Computed values

1. cesium platinum iodide (Cs2PtI6) (Fm-3m), gap: HSE06, wavelength: 589, thickness: 500: PBE with spin-orbit coupling, by independent particles and with the shift to HSE06's gap, at long wavelengths n(0) (IPA, with SOC) 2.51, static-limit birefringence Δn(0) at the independent-particle level (SOC included) 0.000
2. Sc3RhO6 (R-3), gap: HSE06, wavelength: 589, thickness: 500: PBE with spin-orbit coupling, by independent particles and with the shift to HSE06's gap, at long wavelengths n(0) (IPA, with SOC) 2.19, static-limit birefringence Δn(0) at the independent-particle level (SOC included) 0.013